Simulation summary

According to DFT-PBE, MgZn4S3Se2 (space group R3m) has a Hill shear modulus of 26.89 GPa, an aggregate Young's modulus Y (VRH) of 70.41 GPa, an elastic tensor component C11 of 100.6 GPa and an elastic tensor component C12 of 46.77 GPa.

According to PET-OMAD-S+D3(BJ) (machine-learned potential), tetragonal B2AsN (space group P-4m2, No. 115) has a Hill shear modulus of 140.2 GPa, an aggregate Young's modulus Y (VRH) of 340.4 GPa, a mixing enthalpy with respect to F-43m BAs and F-43m BN of 704.4 meV/atom, a Poisson's ratio (Hill) of 0.213, a vL (polycrystal) of 8.846 km s⁻¹ and a S-wave velocity of the polycrystalline material of 5.339 km s⁻¹.